Simulation summary

optB86b-vdW on r2SCAN geometries run on WN (Pm-3m, no. 221), Au atom occupying a N lattice site, element-rich limits at μi = μi(pure element) or where a vacancy formation energy reaches zero, other compounds neglected (remark: not checked against measurements) finished: solution energy of Au under W-rich conditions, relative to bulk Au = 4.37 eV, solution energy of Au under N-rich conditions, relative to bulk Au = 5.45 eV
r2SCAN on r2SCAN+rVV10 geometries run on a-Al2SiO5, one H2 molecule, lowest-energy site in one cell, centered 2.56 Å from the nearest atom of the pristine glass, shortest contact H–O 2.24 Å (remark: not checked against measurements; a learned potential made the glass) finished: incorporation energy E_inc (free-gas reference, negative means bound) = 0.04 eV